First-principles data

PBEsol run on Zn2NiH4 (Cmmm) finished: ΔEf = 0.09 eV per atom
PET-MAD-S 1.6 (machine-learned potential) run on Sr4RhSbO8 (C2/m), +0.75% uniaxial strain along [010] finished: total energy per atom referenced to zero strain = 0.591 meV per atom, σ_uniaxial (tensile > 0) = 1.733 GPa
PBEsol run on HgSiO₃ (C2/m, #12) finished: me* = 0.19 m_e
rev-vdW-DF2 run on ZrTi3O8 (P-4m2) finished: atomic volume = 12.2 Å3/atom
PBE+D3(BJ) run on NaCu₃O₂ (sodium copper oxide) (R-3m, #166) finished: hole eff. mass (directional harmonic avg.) = 0.782 m_e
HSE06 run on HfPtS₂Se₂ (P3m1, #156) finished: computed minimum direct band gap = 1.865 eV
TPSS run on MgAl₄SnN₆ (magnesium aluminum tin nitride) (Cm, #8) finished: computed band gap = 2.42 eV
PBEsol run on Co-Ni-Cu compound Co₂NiCu₂ (P3m1, #156), uniaxial strain ε = +0.75% along [0001] finished: atomic volume = 10.8 Å3/atom
PET-MAD-S 1.6 (machine-learned potential) run on ordered AlAs₀.₈Sb₀.₂ (I-4m2, #119), biaxially strained by -0.5% in the (001) plane finished: atomic volume = 24.0 Å3/atom
PET-OMAD-S (machine-learned potential) run on YIn₅N₆ (yttrium indium nitride) (P2/m, #10) finished: atomic volume = 12.9 Å3/atom
PBE+U run on LaFe7O12 (Im-3) finished: lattice parameter a = 7.578 Å
WC run on ordered Zr₀.₅Ti₀.₅N (P-6m2, #187) finished: D(E) averaged from about 0.2 eV below to about 0.2 eV above EF = 0.659 states/eV per atom, average Fermi velocity = 2.621 10⁵ m/s, spin polarisation in the vicinity of the Fermi level = 19.31 %, maximum atom-resolved spin moment = 0.335 Bohr magnetons